Calculated properties

lutetium vanadate (LuVO4) (space group Cmcm) was studied in DFT (r2SCAN), where its net spin moment equals 0.0 μB per atom.